Simulation summary

compound	symmetry	system	theory	remark	result
bare tetragonal W2N(001), of the β-Mo2N type	-	ordered monolayer of the carboxylic acid C19H38O2 (R-COOH → RCOO* + ½ H2, R = octadecyl), 5.46 molecules per nm², 1 per cell	optB88-vdW on rev-vdW-DF2 geometries	not checked against measurements; the uncoated surface has a lower, rebuilt form	reaction energy per molecule (from the uncoated surface and the gas, negative if favourable) -4.98 eV
MgAl2O4 spinel	Fd-3m	P on O's site	r²SCAN	the spin is unsure	unpaired electrons (charge +3) 0.0; unpaired electrons (charge +1) 2; unpaired electrons (charge 0) 1; unpaired electrons (charge -1) 0.0; local moment on the P atom (charge +1, in its PAW sphere) 0.70 μB; local moment on the P atom (charge 0, in its PAW sphere) 0.34 μB
clean Ru(0001)	-	band of the C-H stretch of CH3 bonded to N (the 4th highest in wavenumber of 4 such; one mode per cell) at the reacting site after the step Ti(NMe2)4 → Ti(NMe2)3* + NMe2*, 1.0 nm² cell	r²SCAN+rVV10	the product may have lower forms	mean length of the stretching bonds 1.112 Å; Cartesian force constant between the bond's two atoms (along the bond) 24.4 eV/Å²
CdTe	F-43m	in tension along [211], other stresses relaxed	RPBE	the same calculation in r2SCAN missed its lab check	ideal tensile strength (first peak of the true stress) 4.21 GPa
gas-phase dissociative ionization e⁻ + Ni(OH)(iPr-amd) → Ni(iPr-amd) + OH⁺ + 2 e⁻	-	iPr-amd: N,N'-diisopropylacetamidinato	ωB97M-V//ωB97X-D3(BJ)	not checked against measurements	thermochemical threshold energy at 0 K 16.85 eV
amorphous In-Ga-Zn oxide (In:Ga:Zn = 1:3:6)	-	O atom (bonded to 1 Ga and 3 Zn; 3.37 Å from the defect) at an O vacancy with one H 2.9 Å away (charge -1; as H on metal; the missing O was bonded to 1 Ga and 3 Zn; the metals nearest to the vacant site are Zn at 1.7 Å, Ga at 1.7 Å, Zn at 1.7 Å, Zn at 2.6 Å and Zn at 2.9 Å)	r²SCAN	such values missed their lab check; a learned potential made the glass; metals trap two of the electrons, and in HSE06 such forms are almost never as stable as charge +1	quadrupole coupling C_Q of ¹⁷O -2.70 MHz; field-gradient asymmetry η 0.59
clean Ta(110)	-	ordered monolayer of the amine C6H7N (R-NH2 → RNH2*, R = phenyl), 4.35 molecules per nm², 2 per cell	rev-vdW-DF2	not checked against measurements	work function of the uncoated surface 5.02 eV
bare W(110)	-	band of the symmetric W-C stretch of C bonded to O, Ru and three W (mixed with the Ru-C stretch of C bonded to O, Ru and three W; one mode per cell) at the reacting site after the step Ru(dmbd)(CO)3 → Ru(dmbd)(CO)2* + CO* (dmbd = 2,3-dimethylbutadiene), 1.1 nm² cell	r²SCAN+rVV10	the product may have lower forms	mean length of the stretching bonds 2.166 Å; Cartesian force constant between the bond's two atoms (along the bond) 6.1 eV/Å²; share of the named motion in the band 17 %
tetragonal Nb4N3	I4/mmm, No. 139	Cd impurity, rich limits set by the pure elements or spontaneous vacancies, ignoring other compounds	r²SCAN	not checked against measurements	equilibrium activation energy of diffusion as an interstitial, from its most stable site (Nb-rich) 7.15 eV; equilibrium activation energy of diffusion as an interstitial, from its most stable site (N-rich) 8.78 eV
ordered Hf0.5Zr0.5O2	Pc, No. 7	Mg-Sr pair (MgHf–SrHf), polar orthorhombic phase, Hf and Zr in alternate (001) planes, charge -1, spin 1/2, about C1 symmetry, nucleus: Hf with 7 O at 2.05 to 2.27 Å, 4.56 Å from the atom with the most spin	HSE	this charge is never the stable one	net spin on the atom (in its Voronoi cell) 0.000 electrons
zinc blende gallium monoarsenide	-	Ga-N pair (GaAs–NAs), charge 0, spin 1, about Cs symmetry	PBEsol on HSE06 geometries	the ground state is unsure	net spin on all the As atoms 0.79 electrons; net spin on all the Ga atoms 1.21 electrons; net spin on all the N atoms 0.00 electrons
TaN	Fm-3m	(111) surface, 17.8 Å slab, relaxed in the 1×1 cell, cut between atomic planes 1.27 Å apart, with Ta outermost on one side and N on the other	r²SCAN	in r2SCAN the structure is unstable, or nearly so, even before it's strained; may depend on the slab's thickness; the slab may have begun to change phase, so it may depend on the thickness; the clean faces are a reconstruction, which may need heat to form; the slab has begun to turn into another phase	work function (on the side cut with Ta outermost) 5.0 eV; work function (on the side cut with N outermost) 4.7 eV
bare β-Mo2N(001)	-	recoil ejection of N from the surface, kick along the outward normal to the N atom, which has 5 N-Mo bonds to the surface and is outermost, 1.44 nm² cell at 0 K	r²SCAN molecular dynamics	not checked against measurements; from the kinematics of one elastic head-on hit from behind, so not a sputtering threshold	minimum He ion energy to give the threshold recoil 12.3 eV; minimum Ne ion energy to give the threshold recoil 8.81 eV; minimum Ar ion energy to give the threshold recoil 11.1 eV; minimum Kr ion energy to give the threshold recoil 17.4 eV; minimum Xe ion energy to give the threshold recoil 24.5 eV; minimum electron energy to give the threshold recoil 51.8 keV
Si0.5Ge0.5(100)-(2×1), with one H on each dimer atom, then modified (added HCl: 4.9 per nm²)	-	recoil ejection of H from the surface, kick along the outward normal to the H atom, which has 1 H-Ge bond to the surface and lies 1.98 Å below the highest atom, 1.22 nm² cell at 0 K, one trajectory after a recoil of 3.443 eV	r²SCAN molecular dynamics	-	gain in potential energy (at 2.22 fs) 1.08 eV; gain in potential energy (at 5.2 fs) 2.41 eV; gain in potential energy (at 9.7 fs) 2.92 eV; gain in potential energy (at 15.96 fs) 3.13 eV; gain in potential energy (at 25.19 fs) 3.20 eV; gain in potential energy (at 33.93 fs) 3.22 eV
Cu	Fm-3m	ordered alloy with Ni on 1 of 16 Cu sites, neutral Cu15Ni cell of symmetry Im-3m	r²SCAN	good to about 1 Å³	volume change per Ni atom (from the pure host) -1.4 Å³
Si out-diffusion at the Pt(111) surface	-	2.1 Si atoms/nm², from its most stable site up to 2.15 Å deep to that on the surface	BEEF-vdW on rescaled rev-vdW-DF2 geometries	not checked against measurements; metastable, as a structure with a displaced host atom lies lower; a lower route may have been missed; a lower minimum on the inner side makes the barrier from there higher; the saddle leads to a state with a displaced host atom	overall barrier (without zero-point energy) 0.69 eV
rutile GeO2	P42/mnm	Sc on Ge's site, charge 0, spin 1/2, about Cs symmetry, nucleus: Sc with 6 O at 1.96 to 2.16 Å, part of the defect, 2.16 Å from the atom with the most spin	r²SCAN on HSE06 geometries	transition-metal guests' couplings missed their lab check	isotropic ⁴⁵Sc hyperfine coupling a -10.1 MHz; axial ⁴⁵Sc hyperfine coupling b (A∥ = a + 2b) 0.25 MHz
interstitial W atom located within the sheet of suspended monolayer WSi2N4	-	-	dielectric-dependent range-separated hybrid r²SCAN	-	most stable charge with Fermi level in mid gap 0.00 e; highest stable charge 1 e; lowest stable charge -1 e
reaction Al(EtCp)Cl2* → Al(EtCp)Cl* + Cl* on Al/Ir-terminated IrAl(110)	-	-	RPBE//rev-vdW-DF2	an adsorbate's ring lies on the surface, and has nearly left its metal	activation barrier from the adsorbed reactant 0.40 eV
monoclinic InGaZnO4 (indium gallium zinc oxide)	P2/m, No. 10	Mg-vacancy pair (MgZn–VIn), with its cations ordered, on the In site with 6 O neighbours at a mean 2.19 Å, net spin 2 μB at charge -1 and 1 μB at charge -2	DD-r²SCAN	the same atoms are lower as another defect	transition level above valence band (-1/-2) 2.00 eV; transition level below conduction band (-1/-2) 2.08 eV
bare Mo(110)	-	band of the wag of H bonded to Mo and Si (2 modes per cell) at the reacting site after the step SiH2Cl2 → SiH2Cl* + Cl*, 1.1 nm² cell	r²SCAN+rVV10	such values missed their lab check in r2SCAN+rVV10; the product may have lower forms	harmonic wavenumber (intensity-weighted mean) 330 cm-1; harmonic wavenumber with D in place of H 240 cm-1
cubic OsAl	Pm-3m, No. 221	free-standing [100] NW (diameter 1.47 nm), 38 atoms per repeat, as Al19Os19, 300 K, current along the wire	r²SCAN	not checked against measurements; magnetic here, unlike the bulk, perhaps spuriously; functionals differ widely on its moments	ballistic conductance (Fermi level shifted by -0.2 eV) 21.6 G₀; ballistic conductance (Fermi level shifted by -0.1 eV) 18.8 G₀; ballistic conductance (Fermi level shifted by +0.1 eV) 17.3 G₀; ballistic conductance (Fermi level shifted by +0.2 eV) 15.6 G₀
initially clean β-Si3N4(10-10) with 3.0 H/nm² adsorbed	-	removal of one surface atom as NH3(g), 1.32 nm² cell	HSE06//r²SCAN+rVV10	not checked against measurements; a rebuilt layer, which a real surface needn't reach; an upper bound	removal energy (at the easiest site found, with any ligands taken from the surface) 5.49 eV
amorphous indium-zinc oxide (5:1 In:Zn)	-	Zn atom (neighbours O at 1.95, 2.03 and 2.06 Å; H at 1.67 Å; nearest metal In at 3.01 Å; 1.67 Å from the defect) at an O vacancy holding two H (charge +2; as one H on metal and a hydroxyl; the missing O was bonded to 2 In and 1 Zn; nearest metals Zn at 1.8 Å, In at 2.2 Å, In at 2.5 Å, In at 3.4 Å and In at 3.4 Å)	LAK ΔSCF on r²SCAN geometries	not checked against measurements; a learned potential made the glass; without the cell's charged background, about 0.2 eV higher per unit of positive charge	core-level Zn 2p binding-energy shift (relative to its element's mean in the defect-free film) 0.65 eV